Relaxed structures from a DFT study of a Ga vacancy near the interface of pseudomorphic Al0.25Ga0.75N on GaN(0001)

They can include metastable forms and reference structures, such as a clean host or a free molecule. Learned potentials proposed many of the starting structures, and made any amorphous part.

A periodic cell (Al20Ga139N160, charge +2, net moment 1 μB), relaxed in r2SCAN:
319
Lattice="12.7344 0 0 0 11.0283 0 0 0 25.7721" pbc="T T T"
N 3.206 1.903 0.558
N 1.626 4.61 0.635
N 0.017 1.861 0.698
N 6.391 1.856 0.715
N 9.572 1.855 0.664
N 4.802 4.621 0.702
N 7.986 4.613 0.725
N 11.169 4.611 0.711
N 0.019 7.371 0.671
N 3.202 7.38 0.724
N 6.392 7.377 0.68
N 9.572 7.371 0.716
N 1.613 10.136 0.698
N 4.788 10.134 0.703
N 7.981 10.126 0.713
N 11.159 10.126 0.71
Ga 11.154 0.938 1.347
Ga 1.633 0.959 1.307
Ga 4.777 0.956 1.312
Ga 0.032 3.696 1.337
Ga 3.209 3.695 1.326
Ga 1.606 6.45 1.335
Ga 0.021 9.211 1.348
Ga 7.984 0.936 1.351
Ga 6.394 3.69 1.359
Ga 9.573 3.681 1.356
Ga 4.806 6.464 1.356
Ga 7.975 6.456 1.36
Ga 11.164 6.456 1.356
Ga 3.2 9.223 1.36
Ga 6.383 9.213 1.351
Ga 9.567 9.208 1.363
N 1.616 0.943 3.261
N 4.779 0.942 3.268
N 7.976 0.935 3.296
N 11.158 0.935 3.291
N 0.022 3.695 3.279
N 3.197 3.692 3.27
N 6.381 3.693 3.299
N 9.569 3.688 3.298
N 1.604 6.443 3.279
N 7.972 6.45 3.303
N 11.159 6.448 3.297
N 4.791 6.45 3.296
N 0.016 9.205 3.291
N 3.195 9.207 3.299
N 6.379 9.207 3.296
N 9.565 9.205 3.304
Ga 0.02 1.853 3.924
Ga 3.197 1.857 3.933
Ga 6.376 1.85 3.93
Ga 9.566 1.851 3.945
Ga 1.609 4.609 3.935
Ga 4.788 4.61 3.935
Ga 7.975 4.609 3.942
Ga 11.161 4.608 3.937
Ga 0.017 7.367 3.938
Ga 3.195 7.367 3.934
Ga 6.381 7.371 3.945
Ga 9.565 7.366 3.945
Ga 1.605 10.133 3.929
Ga 4.787 10.132 3.931
Ga 7.972 10.125 3.941
Ga 11.158 10.124 3.939
N 0.011 1.849 5.876
N 6.373 1.847 5.881
N 9.56 1.847 5.891
N 3.191 1.851 5.881
N 1.602 4.605 5.882
N 4.781 4.605 5.884
N 7.968 4.604 5.889
N 11.154 4.604 5.886
N 0.01 7.362 5.886
N 3.19 7.362 5.883
N 6.374 7.363 5.892
N 9.56 7.361 5.892
N 1.599 10.124 5.88
N 4.782 10.123 5.882
N 7.967 10.119 5.889
N 11.152 10.119 5.888
Ga 1.599 0.931 6.525
Ga 4.782 0.93 6.525
Ga 7.965 0.928 6.526
Ga 11.153 0.929 6.525
Ga 0.009 3.684 6.526
Ga 3.191 3.686 6.527
Ga 6.373 3.684 6.525
Ga 9.56 3.686 6.528
Ga 1.6 6.442 6.527
Ga 4.781 6.442 6.527
Ga 7.966 6.442 6.529
Ga 11.152 6.441 6.528
Ga 0.009 9.201 6.525
Ga 3.19 9.202 6.522
Ga 6.373 9.202 6.527
Ga 9.558 9.2 6.529
N 1.593 0.924 8.478
N 4.775 0.924 8.478
N 7.959 0.923 8.478
N 11.146 0.924 8.479
N 0.002 3.68 8.482
N 3.184 3.681 8.48
N 6.367 3.68 8.481
N 9.553 3.681 8.481
N 1.593 6.436 8.48
N 4.775 6.437 8.48
N 7.96 6.437 8.481
N 11.145 6.436 8.482
N 0.002 9.193 8.478
N 3.185 9.194 8.479
N 6.367 9.195 8.479
N 9.552 9.194 8.483
Ga 0.001 1.841 9.117
Ga 3.185 1.842 9.114
Ga 6.368 1.84 9.114
Ga 9.551 1.841 9.112
Ga 1.594 4.599 9.118
Ga 4.775 4.599 9.117
Ga 7.96 4.599 9.115
Ga 11.143 4.598 9.118
Ga 0.002 7.355 9.114
Ga 3.184 7.354 9.116
Ga 6.368 7.356 9.113
Ga 9.551 7.354 9.116
Ga 1.592 10.113 9.112
Ga 4.777 10.114 9.114
Ga 7.958 10.114 9.116
Ga 11.145 10.113 9.114
N 3.179 1.838 11.072
N 6.362 1.834 11.072
N 9.544 1.836 11.068
N 12.728 1.835 11.077
N 1.589 4.595 11.081
N 4.767 4.594 11.077
N 7.955 4.595 11.074
N 11.135 4.593 11.079
N 3.178 7.347 11.076
N 6.362 7.35 11.069
N 9.544 7.347 11.075
N 12.731 7.349 11.073
N 1.585 10.108 11.071
N 4.773 10.108 11.073
N 7.951 10.109 11.074
N 11.139 10.108 11.072
Ga 1.587 0.916 11.702
Ga 4.771 0.917 11.705
Ga 7.953 0.917 11.707
Ga 11.132 0.917 11.703
Ga 3.178 3.672 11.71
Ga 6.362 3.673 11.695
Ga 9.541 3.671 11.707
Ga 12.728 3.674 11.7
Ga 1.586 6.432 11.711
Ga 4.773 6.432 11.705
Ga 7.95 6.43 11.71
Ga 11.136 6.432 11.705
Ga 3.179 9.189 11.693
Ga 6.362 9.185 11.707
Ga 9.544 9.188 11.694
Ga 12.728 9.187 11.703
N 6.354 3.669 13.648
N 3.175 9.182 13.647
N 9.537 9.182 13.648
N 1.61 0.926 13.668
N 4.737 0.929 13.67
N 7.975 0.93 13.673
N 11.095 0.928 13.669
N 3.17 3.634 13.686
N 9.532 3.633 13.675
N 12.722 3.671 13.663
N 1.552 6.442 13.69
N 4.797 6.443 13.673
N 7.914 6.441 13.678
N 11.159 6.444 13.672
N 6.357 9.143 13.674
N 12.722 9.147 13.669
Al 3.174 1.821 14.257
Ga 6.356 1.834 14.285
Al 9.534 1.829 14.268
Ga 12.719 1.82 14.267
Ga 1.579 4.585 14.282
Ga 4.771 4.59 14.274
Ga 7.94 4.585 14.289
Ga 11.118 4.59 14.272
Ga 3.184 7.349 14.275
Al 6.355 7.343 14.276
Ga 9.534 7.345 14.278
Al 12.716 7.348 14.259
Ga 1.581 10.097 14.273
Ga 4.768 10.101 14.276
Ga 7.946 10.102 14.279
Ga 11.128 10.1 14.275
N 3.17 1.81 16.157
N 9.529 1.827 16.169
N 12.71 1.85 16.233
N 4.793 4.567 16.245
N 11.138 4.567 16.242
N 6.345 7.332 16.182
N 12.71 7.345 16.166
N 9.531 7.374 16.244
N 1.608 10.073 16.237
N 4.734 10.077 16.238
N 7.971 10.08 16.244
N 11.093 10.075 16.241
N 6.351 1.874 16.253
N 1.542 4.561 16.301
N 7.896 4.563 16.262
N 3.184 7.379 16.252
Ga 1.579 0.902 16.827
Ga 4.763 0.902 16.839
Ga 7.942 0.909 16.841
Ga 11.108 0.902 16.83
Ga 3.207 3.623 16.792
Al 12.675 3.641 16.787
Ga 9.514 3.653 16.84
Ga 7.935 6.423 16.846
Ga 11.122 6.427 16.834
Ga 1.573 6.468 16.784
Al 3.176 9.189 16.834
Ga 6.352 9.169 16.842
Al 9.529 9.177 16.832
Ga 12.717 9.18 16.835
Al 6.338 3.667 16.868
Ga 4.771 6.412 16.862
N 12.682 3.648 18.727
N 3.171 9.181 18.731
N 9.531 9.171 18.73
N 1.592 0.917 18.778
N 4.732 0.922 18.785
N 7.966 0.925 18.805
N 11.081 0.919 18.797
N 3.161 3.595 18.802
N 9.509 3.624 18.812
N 6.292 3.679 18.792
N 1.552 6.447 18.809
N 7.908 6.434 18.812
N 11.159 6.434 18.805
N 6.351 9.125 18.803
N 12.72 9.127 18.802
N 4.783 6.403 18.854
Ga 1.572 4.568 18.954
Al 3.16 1.781 19.444
Ga 6.34 1.825 19.415
Al 9.522 1.819 19.399
Ga 12.714 1.798 19.376
Ga 7.905 4.581 19.414
Ga 11.096 4.585 19.385
Al 6.354 7.332 19.413
Ga 9.528 7.345 19.402
Al 12.711 7.335 19.392
Ga 3.189 7.367 19.393
Ga 1.582 10.094 19.404
Ga 4.766 10.102 19.404
Ga 7.945 10.09 19.399
Ga 11.117 10.082 19.383
Ga 4.687 4.552 19.492
N 3.176 1.676 21.248
N 9.536 1.824 21.294
N 12.708 1.83 21.336
N 0.004 7.298 21.293
N 6.365 7.325 21.304
N 11.095 10.053 21.349
N 6.36 1.868 21.371
N 7.843 4.565 21.379
N 11.133 4.564 21.352
N 3.211 7.422 21.357
N 9.548 7.364 21.367
N 1.597 10.052 21.362
N 4.777 10.065 21.357
N 7.994 10.074 21.36
N 4.613 4.527 21.623
Ga 1.631 0.927 21.942
Ga 4.741 0.927 21.939
Ga 7.945 0.902 21.973
Ga 11.091 0.86 21.964
Al 6.32 3.622 22.044
Ga 9.457 3.646 21.973
Ga 7.945 6.425 21.99
Ga 11.132 6.424 21.99
Ga 4.787 6.493 22.031
Ga 6.376 9.177 21.976
Al 9.537 9.167 21.973
Ga 12.718 9.2 21.975
Al 3.205 9.252 21.963
Al 12.399 3.46 22.072
Ga 1.629 6.729 22.073
N 3.318 4.226 22.246
N 3.323 3.812 23.651
N 0.037 3.694 23.837
N 8.017 0.949 23.924
N 1.644 0.969 23.899
N 4.779 0.954 23.902
N 11.127 0.951 23.913
N 9.582 3.646 23.919
N 6.415 3.682 23.907
N 1.576 6.496 23.934
N 7.943 6.463 23.938
N 11.194 6.464 23.929
N 0.012 9.164 23.922
N 3.199 9.215 23.853
N 6.391 9.171 23.929
N 9.566 9.198 23.861
N 4.844 6.515 23.957
Al 3.229 1.869 24.407
Ga 0.029 1.824 24.545
Ga 6.394 1.84 24.549
Al 9.567 1.845 24.548
Ga 1.635 4.628 24.465
Ga 9.561 7.374 24.549
Ga 1.616 10.134 24.528
Ga 4.795 10.133 24.53
Ga 7.983 10.123 24.542
Ga 11.146 10.115 24.543
Ga 7.994 4.609 24.561
Ga 11.152 4.623 24.558
Ga 4.884 4.666 24.553
Ga 3.23 7.41 24.576
Al 6.408 7.394 24.568
Al 12.726 7.383 24.568

A periodic cell (Al20Ga139N160, charge +1, net moment 4 μB), relaxed in r2SCAN:
319
Lattice="12.7344 0 0 0 11.0283 0 0 0 25.7721" pbc="T T T"
N 0.005 1.835 0.712
N 3.188 1.818 0.679
N 6.37 1.835 0.712
N 9.556 1.833 0.667
N 1.585 4.594 0.724
N 4.795 4.599 0.722
N 7.967 4.591 0.713
N 11.15 4.59 0.714
N 0.006 7.348 0.663
N 3.187 7.351 0.713
N 6.377 7.353 0.666
N 9.558 7.35 0.71
N 1.597 10.105 0.708
N 4.779 10.104 0.71
N 7.968 10.106 0.712
N 11.147 10.103 0.711
Ga 7.97 0.918 1.344
Ga 11.139 0.915 1.344
Ga 3.195 3.669 1.331
Ga 9.555 3.666 1.345
Ga 1.591 6.438 1.349
Ga 4.791 6.439 1.346
Ga 7.96 6.433 1.342
Ga 11.152 6.433 1.343
Ga 0.003 9.179 1.343
Ga 6.376 9.181 1.343
Ga 1.597 0.914 1.353
Ga 4.781 0.914 1.352
Ga -0.001 3.671 1.363
Ga 6.378 3.674 1.357
Ga 3.188 9.187 1.356
Ga 9.555 9.185 1.354
N 1.596 0.915 3.298
N 4.779 0.916 3.298
N 7.965 0.917 3.294
N 11.145 0.916 3.294
N 0.003 3.671 3.305
N 3.188 3.67 3.288
N 6.373 3.672 3.303
N 9.556 3.67 3.295
N 1.594 6.432 3.297
N 4.782 6.434 3.297
N 7.962 6.431 3.294
N 11.149 6.431 3.294
N 0.005 9.184 3.293
N 3.187 9.188 3.301
N 6.371 9.186 3.294
N 9.555 9.187 3.301
Ga 0.002 1.833 3.94
Ga 3.188 1.836 3.938
Ga 6.373 1.834 3.938
Ga 9.555 1.835 3.939
Ga 1.599 4.591 3.934
Ga 4.779 4.592 3.932
Ga 7.965 4.593 3.936
Ga 11.145 4.593 3.937
Ga 0.003 7.349 3.941
Ga 3.189 7.349 3.937
Ga 6.373 7.35 3.939
Ga 9.555 7.348 3.935
Ga 1.595 10.105 3.938
Ga 4.781 10.105 3.938
Ga 7.963 10.107 3.935
Ga 11.147 10.105 3.935
N 0.003 1.834 5.89
N 3.187 1.835 5.889
N 6.37 1.834 5.889
N 9.554 1.834 5.89
N 1.596 4.592 5.887
N 4.778 4.592 5.886
N 7.963 4.592 5.888
N 11.146 4.592 5.889
N 0.003 7.349 5.89
N 3.187 7.349 5.889
N 6.371 7.349 5.889
N 9.555 7.349 5.887
N 1.595 10.106 5.889
N 4.779 10.106 5.889
N 7.962 10.106 5.887
N 11.147 10.106 5.887
Ga 1.595 0.916 6.527
Ga 4.778 0.916 6.526
Ga 7.962 0.915 6.526
Ga 11.146 0.915 6.527
Ga 0.003 3.673 6.526
Ga 3.187 3.674 6.526
Ga 6.37 3.673 6.525
Ga 9.554 3.673 6.526
Ga 1.595 6.429 6.526
Ga 4.779 6.429 6.525
Ga 7.963 6.43 6.525
Ga 11.145 6.43 6.526
Ga 0.003 9.187 6.527
Ga 3.187 9.187 6.527
Ga 6.371 9.188 6.526
Ga 9.554 9.187 6.525
N 1.594 0.916 8.48
N 4.777 0.916 8.479
N 7.961 0.916 8.479
N 11.145 0.916 8.48
N 0.002 3.673 8.482
N 3.185 3.673 8.479
N 6.369 3.673 8.481
N 9.553 3.673 8.479
N 1.594 6.43 8.479
N 4.777 6.43 8.478
N 7.961 6.43 8.478
N 11.144 6.43 8.479
N 0.002 9.188 8.48
N 3.185 9.188 8.482
N 6.369 9.188 8.479
N 9.553 9.187 8.48
Ga 0.002 1.834 9.116
Ga 3.186 1.835 9.113
Ga 6.369 1.834 9.114
Ga 9.552 1.835 9.112
Ga 1.595 4.593 9.115
Ga 4.776 4.593 9.114
Ga 7.962 4.593 9.113
Ga 11.143 4.593 9.115
Ga 0.002 7.349 9.113
Ga 3.185 7.348 9.114
Ga 6.37 7.349 9.111
Ga 9.553 7.348 9.114
Ga 1.593 10.107 9.116
Ga 4.779 10.107 9.115
Ga 7.96 10.107 9.114
Ga 11.145 10.107 9.115
N 0.001 1.832 11.074
N 3.184 1.835 11.069
N 6.368 1.832 11.071
N 9.551 1.835 11.066
N 1.595 4.593 11.073
N 4.773 4.593 11.072
N 7.962 4.594 11.069
N 11.141 4.593 11.072
N 0.001 7.35 11.067
N 3.184 7.347 11.071
N 6.369 7.35 11.064
N 9.552 7.347 11.07
N 1.59 10.108 11.073
N 4.779 10.108 11.072
N 7.958 10.107 11.071
N 11.145 10.107 11.072
Ga 1.594 0.917 11.707
Ga 4.775 0.917 11.707
Ga 7.961 0.916 11.705
Ga 11.14 0.916 11.705
Ga 0 3.674 11.695
Ga 3.184 3.672 11.707
Ga 6.369 3.673 11.692
Ga 9.55 3.671 11.704
Ga 1.591 6.432 11.705
Ga 4.779 6.433 11.703
Ga 7.958 6.431 11.704
Ga 11.144 6.432 11.705
Ga 0 9.186 11.705
Ga 3.184 9.188 11.694
Ga 6.369 9.185 11.705
Ga 9.551 9.187 11.695
N 6.368 3.673 13.641
N 12.732 3.673 13.648
N 3.183 9.189 13.645
N 9.55 9.187 13.645
N 1.623 0.934 13.674
N 4.744 0.934 13.672
N 7.989 0.933 13.667
N 11.109 0.933 13.668
N 3.183 3.638 13.673
N 9.549 3.637 13.666
N 1.56 6.449 13.67
N 7.928 6.448 13.666
N 11.172 6.449 13.667
N 4.807 6.451 13.664
N -0.001 9.153 13.669
N 6.367 9.152 13.668
Al 3.184 1.835 14.267
Ga 6.37 1.837 14.275
Al 9.549 1.836 14.266
Ga 12.73 1.833 14.273
Ga 1.589 4.594 14.274
Ga 4.781 4.596 14.27
Ga 7.958 4.593 14.278
Ga 11.137 4.594 14.275
Al 6.369 7.35 14.266
Ga 9.548 7.349 14.28
Ga 3.186 7.35 14.274
Al 12.731 7.35 14.264
Ga 1.591 10.104 14.277
Ga 4.777 10.104 14.276
Ga 7.959 10.106 14.279
Ga 11.14 10.105 14.279
N 3.183 1.835 16.177
N 9.547 1.835 16.163
N 6.367 1.872 16.238
N 12.729 1.866 16.239
N 1.557 4.577 16.245
N 4.812 4.581 16.228
N 7.926 4.574 16.236
N 11.167 4.575 16.236
N 6.369 7.35 16.162
N 3.185 7.389 16.234
N 9.548 7.383 16.24
N 12.729 7.352 16.162
N 1.62 10.089 16.245
N 4.745 10.088 16.242
N 7.989 10.089 16.239
N 11.109 10.086 16.241
Ga 1.586 0.916 16.818
Ga 4.782 0.914 16.817
Ga 7.964 0.918 16.839
Ga 11.126 0.914 16.835
Ga 3.198 3.685 16.807
Al 6.367 3.677 16.838
Ga 9.543 3.666 16.839
Al 12.72 3.67 16.817
Ga 1.586 6.449 16.817
Ga 4.785 6.437 16.842
Ga 7.951 6.431 16.843
Ga 11.143 6.433 16.838
Al 3.185 9.187 16.834
Ga 6.371 9.176 16.839
Al 9.547 9.184 16.836
Ga 12.728 9.18 16.839
N 6.361 3.67 18.722
N 12.718 3.664 18.717
N 3.182 9.191 18.731
N 9.547 9.182 18.73
N 1.619 0.941 18.82
N 4.74 0.938 18.811
N 7.986 0.933 18.8
N 11.102 0.928 18.798
N 3.186 3.65 18.787
N 9.545 3.631 18.797
N 7.923 6.445 18.801
N 11.176 6.447 18.8
N 1.56 6.46 18.788
N 4.806 6.455 18.789
N 0.001 9.149 18.804
N 6.366 9.152 18.798
Al 3.183 1.856 19.229
Ga 1.574 4.599 19.269
Al 9.543 1.833 19.399
Ga 12.711 1.839 19.393
Ga 6.375 1.857 19.401
Ga 7.941 4.585 19.412
Ga 11.13 4.59 19.397
Al 6.365 7.346 19.409
Al 12.732 7.346 19.398
Ga 3.199 7.354 19.399
Ga 9.544 7.35 19.405
Ga 1.599 10.092 19.4
Ga 4.773 10.093 19.398
Ga 7.963 10.101 19.404
Ga 11.13 10.094 19.399
Ga 4.792 4.6 19.472
N 9.545 1.828 21.291
N 1.5 4.522 21.307
N 4.923 4.641 21.345
N 0.021 7.319 21.292
N 6.382 7.373 21.295
N 12.705 1.843 21.355
N 6.349 1.872 21.361
N 7.946 4.56 21.367
N 11.164 4.565 21.357
N 3.194 7.393 21.358
N 9.557 7.378 21.363
N 1.631 10.092 21.361
N 4.747 10.08 21.357
N 8 10.093 21.363
N 11.112 10.064 21.36
N 2.298 3.504 21.578
Ga 1.526 0.894 22
Ga 4.821 0.878 21.988
Ga 7.965 0.916 21.974
Ga 11.102 0.885 21.973
Al 12.642 3.618 21.992
Al 6.344 3.694 21.972
Ga 9.538 3.66 21.974
Ga 4.798 6.402 21.966
Ga 7.947 6.422 21.964
Ga 11.146 6.424 21.972
Ga 1.626 6.47 21.988
Al 3.194 9.185 21.974
Ga 6.39 9.171 21.974
Al 9.548 9.173 21.971
Ga 12.727 9.16 21.97
N 1.633 0.939 23.917
N 4.742 0.934 23.916
N 7.996 0.938 23.925
N 11.112 0.93 23.925
N 9.561 3.628 23.928
N -0.001 3.671 23.859
N 6.386 3.672 23.87
N 1.564 6.444 23.921
N 7.931 6.449 23.924
N 11.183 6.447 23.924
N 4.823 6.468 23.929
N 0.006 9.143 23.92
N 3.187 9.184 23.862
N 6.375 9.155 23.927
N 9.555 9.186 23.862
N 3.204 3.646 24.207
Al 9.553 1.834 24.546
Ga 12.727 1.841 24.546
Ga 6.38 1.853 24.539
Ga 1.568 4.602 24.546
Ga 4.828 4.62 24.526
Ga 7.967 4.591 24.535
Ga 11.141 4.593 24.543
Al 0 7.346 24.543
Ga 3.202 7.348 24.541
Al 6.38 7.354 24.542
Ga 9.553 7.352 24.533
Ga 1.602 10.086 24.538
Ga 4.779 10.088 24.54
Ga 7.97 10.107 24.538
Ga 11.14 10.097 24.538
Al 3.194 1.801 24.56

A periodic cell (Al20Ga139N160, charge +2, net moment 3 μB), relaxed in r2SCAN:
319
Lattice="12.7344 0 0 0 11.0283 0 0 0 25.7721" pbc="T T T"
N 3.183 1.827 0.682
N 6.369 1.839 0.722
N 9.551 1.838 0.671
N 12.733 1.839 0.722
N 1.584 4.598 0.719
N 4.783 4.597 0.718
N 7.959 4.594 0.717
N 11.142 4.594 0.716
N 3.183 7.356 0.72
N 6.368 7.353 0.67
N 9.55 7.354 0.713
N 12.733 7.353 0.67
N 1.592 10.107 0.717
N 4.775 10.106 0.717
N 7.961 10.108 0.716
N 11.14 10.108 0.716
Ga 1.59 0.917 1.35
Ga 4.777 0.916 1.35
Ga 7.968 0.92 1.344
Ga 11.134 0.92 1.344
Ga 3.183 3.67 1.338
Ga 9.551 3.669 1.343
Ga 1.584 6.442 1.345
Ga 4.782 6.442 1.345
Ga 7.956 6.437 1.342
Ga 11.146 6.437 1.342
Ga 6.37 9.184 1.343
Ga 12.731 9.184 1.343
Ga 6.373 3.674 1.357
Ga 12.728 3.674 1.357
Ga 3.184 9.192 1.357
Ga 9.551 9.189 1.352
N 1.591 0.92 3.3
N 4.773 0.919 3.3
N 7.96 0.92 3.298
N 11.139 0.92 3.298
N 3.182 3.674 3.292
N 6.366 3.676 3.305
N 9.549 3.674 3.297
N 12.733 3.676 3.305
N 1.588 6.435 3.297
N 4.776 6.435 3.297
N 7.956 6.434 3.296
N 11.143 6.435 3.296
N 3.182 9.191 3.306
N 6.366 9.188 3.297
N 9.549 9.19 3.303
N 12.733 9.188 3.297
Ga 3.181 1.839 3.939
Ga 6.366 1.837 3.937
Ga 9.548 1.838 3.94
Ga 12.731 1.837 3.937
Ga 1.591 4.596 3.935
Ga 4.772 4.596 3.935
Ga 7.958 4.597 3.936
Ga 11.139 4.597 3.936
Ga 3.181 7.352 3.936
Ga 6.366 7.353 3.939
Ga 9.548 7.352 3.935
Ga 12.731 7.353 3.939
Ga 1.588 10.109 3.938
Ga 4.775 10.108 3.938
Ga 7.957 10.11 3.935
Ga 11.14 10.11 3.936
N 0 1.838 5.889
N 3.184 1.839 5.89
N 6.367 1.838 5.889
N 9.551 1.838 5.891
N 1.593 4.595 5.888
N 4.775 4.595 5.888
N 7.959 4.596 5.888
N 11.142 4.596 5.888
N 0 7.352 5.89
N 3.184 7.352 5.888
N 6.367 7.352 5.89
N 9.551 7.352 5.888
N 1.591 10.109 5.89
N 4.776 10.109 5.89
N 7.959 10.109 5.888
N 11.143 10.11 5.888
Ga 1.593 0.919 6.529
Ga 4.777 0.919 6.529
Ga 7.96 0.918 6.529
Ga 11.144 0.919 6.529
Ga 0.002 3.676 6.528
Ga 3.185 3.677 6.529
Ga 6.369 3.676 6.528
Ga 9.552 3.677 6.529
Ga 1.594 6.433 6.528
Ga 4.777 6.433 6.528
Ga 7.961 6.433 6.528
Ga 11.144 6.433 6.528
Ga 0.001 9.191 6.529
Ga 3.185 9.19 6.529
Ga 6.369 9.19 6.529
Ga 9.552 9.19 6.528
N 1.59 0.92 8.479
N 4.774 0.92 8.479
N 7.957 0.92 8.479
N 11.141 0.92 8.479
N 3.182 3.677 8.479
N 6.365 3.677 8.481
N 9.549 3.677 8.478
N 12.733 3.677 8.481
N 1.59 6.434 8.479
N 4.774 6.434 8.479
N 7.958 6.434 8.478
N 11.141 6.434 8.478
N 3.182 9.191 8.481
N 6.366 9.191 8.479
N 9.549 9.191 8.48
N 12.733 9.191 8.479
Ga 3.18 1.839 9.119
Ga 6.364 1.838 9.121
Ga 9.547 1.839 9.118
Ga 12.731 1.838 9.121
Ga 1.59 4.597 9.121
Ga 4.771 4.597 9.121
Ga 7.957 4.597 9.121
Ga 11.138 4.597 9.121
Ga 3.18 7.352 9.121
Ga 6.364 7.353 9.119
Ga 9.547 7.352 9.121
Ga 12.731 7.353 9.119
Ga 1.587 10.111 9.121
Ga 4.774 10.111 9.121
Ga 7.955 10.111 9.121
Ga 11.14 10.111 9.121
N -0.001 1.837 11.072
N 3.183 1.839 11.067
N 6.366 1.836 11.072
N 9.55 1.839 11.065
N 1.593 4.597 11.072
N 4.772 4.597 11.072
N 7.96 4.597 11.071
N 11.139 4.598 11.071
N -0.001 7.353 11.066
N 3.183 7.35 11.072
N 6.366 7.353 11.066
N 9.55 7.351 11.07
N 1.588 10.112 11.071
N 4.777 10.112 11.071
N 7.956 10.111 11.07
N 11.144 10.111 11.07
Ga 1.594 0.921 11.714
Ga 4.774 0.921 11.714
Ga 7.962 0.92 11.713
Ga 11.141 0.92 11.713
Ga 0 3.677 11.703
Ga 3.184 3.675 11.715
Ga 6.368 3.677 11.703
Ga 9.551 3.675 11.713
Ga 1.59 6.435 11.714
Ga 4.778 6.435 11.714
Ga 7.958 6.435 11.714
Ga 11.144 6.435 11.714
Ga 0 9.189 11.713
Ga 3.184 9.191 11.701
Ga 6.368 9.189 11.713
Ga 9.551 9.191 11.703
N -0.001 3.678 13.647
N 6.366 3.678 13.647
N 3.183 9.192 13.643
N 9.55 9.191 13.646
N 1.622 0.938 13.67
N 4.743 0.938 13.67
N 7.99 0.937 13.668
N 11.11 0.937 13.668
N 3.182 3.642 13.672
N 9.55 3.641 13.668
N 1.559 6.452 13.67
N 4.806 6.452 13.67
N 7.928 6.452 13.668
N 11.172 6.453 13.668
N 6.367 9.156 13.668
N 12.732 9.156 13.668
Al 3.182 1.839 14.274
Ga 6.368 1.839 14.283
Al 9.55 1.839 14.274
Ga 12.731 1.839 14.282
Ga 1.589 4.597 14.285
Ga 4.775 4.597 14.285
Ga 7.959 4.597 14.285
Ga 11.14 4.597 14.285
Ga 3.182 7.356 14.283
Al 6.368 7.354 14.273
Ga 9.549 7.354 14.288
Al 12.731 7.354 14.273
Ga 1.59 10.109 14.284
Ga 4.774 10.109 14.284
Ga 7.958 10.11 14.287
Ga 11.14 10.11 14.287
N 3.183 1.841 16.172
N 9.55 1.839 16.167
N 6.37 1.874 16.237
N 12.73 1.874 16.237
N 1.56 4.579 16.246
N 4.805 4.58 16.246
N 7.929 4.58 16.24
N 11.171 4.58 16.24
N 3.183 7.393 16.238
N 6.369 7.355 16.165
N 9.55 7.389 16.243
N 12.731 7.355 16.165
N 1.621 10.091 16.239
N 4.745 10.091 16.239
N 7.99 10.093 16.242
N 11.11 10.092 16.242
Ga 1.589 0.92 16.831
Ga 4.776 0.92 16.831
Ga 7.966 0.923 16.844
Ga 11.133 0.923 16.844
Ga 3.183 3.673 16.832
Al 6.372 3.675 16.832
Ga 9.55 3.669 16.842
Al 12.728 3.675 16.832
Ga 1.584 6.446 16.834
Ga 4.781 6.446 16.834
Ga 7.953 6.438 16.844
Ga 11.147 6.438 16.844
Al 3.183 9.195 16.839
Ga 6.368 9.185 16.843
Al 9.55 9.191 16.841
Ga 12.731 9.185 16.843
N 6.371 3.672 18.724
N 12.729 3.672 18.723
N 3.183 9.198 18.735
N 9.55 9.19 18.734
N 1.616 0.939 18.79
N 4.749 0.939 18.79
N 7.992 0.938 18.804
N 11.108 0.938 18.804
N 3.182 3.643 18.823
N 9.55 3.637 18.802
N 1.56 6.462 18.792
N 4.805 6.463 18.792
N 7.924 6.452 18.805
N 11.175 6.452 18.804
N 6.367 9.154 18.803
N 12.732 9.155 18.803
Al 3.183 1.832 19.35
Ga 6.37 1.845 19.399
Al 9.55 1.838 19.402
Ga 12.73 1.845 19.399
Ga 1.58 4.599 19.364
Ga 4.785 4.599 19.365
Ga 7.955 4.592 19.399
Ga 11.145 4.592 19.399
Ga 3.183 7.365 19.396
Al 6.368 7.355 19.399
Ga 9.55 7.359 19.405
Al 12.732 7.355 19.399
Ga 1.593 10.109 19.4
Ga 4.773 10.109 19.4
Ga 7.966 10.106 19.403
Ga 11.134 10.106 19.403
N 3.183 1.602 21.227
N 9.55 1.837 21.296
N 1.336 4.709 21.288
N 5.029 4.709 21.288
N 6.374 7.362 21.295
N 12.726 7.363 21.295
N 6.375 1.872 21.367
N 12.725 1.872 21.367
N 7.939 4.579 21.364
N 11.161 4.579 21.364
N 3.183 7.407 21.364
N 9.55 7.39 21.367
N 1.616 10.089 21.366
N 4.75 10.089 21.366
N 7.995 10.09 21.365
N 11.104 10.09 21.365
Ga 1.553 0.912 21.996
Ga 4.814 0.912 21.996
Ga 7.976 0.914 21.973
Ga 11.124 0.914 21.973
Al 6.422 3.646 21.995
Al 12.678 3.646 21.995
Ga 9.55 3.662 21.974
Ga 7.956 6.438 21.971
Ga 11.143 6.438 21.971
Ga 1.59 6.492 21.99
Ga 4.775 6.492 21.99
Al 3.183 9.207 21.973
Ga 6.379 9.189 21.974
Al 9.55 9.187 21.971
Ga 12.721 9.19 21.974
N 1.618 0.934 23.938
N 4.748 0.934 23.938
N 7.993 0.939 23.931
N 11.107 0.939 23.931
N 9.55 3.634 23.93
N 6.374 3.67 23.874
N 12.726 3.669 23.874
N 1.556 6.466 23.933
N 4.81 6.466 23.933
N 7.924 6.452 23.929
N 11.177 6.452 23.929
N 3.183 9.193 23.867
N 6.37 9.152 23.93
N 9.55 9.19 23.866
N 12.73 9.152 23.93
N 3.183 3.64 24.171
Ga 6.373 1.838 24.549
Al 9.55 1.837 24.545
Ga 12.727 1.838 24.549
Ga 1.547 4.619 24.535
Ga 4.819 4.619 24.534
Ga 7.965 4.597 24.539
Ga 11.136 4.597 24.539
Ga 3.183 7.364 24.546
Al 6.376 7.359 24.546
Ga 9.55 7.358 24.533
Al 12.724 7.359 24.546
Ga 1.59 10.096 24.539
Ga 4.776 10.096 24.54
Ga 7.966 10.107 24.536
Ga 11.134 10.107 24.536
Al 3.183 1.781 24.561
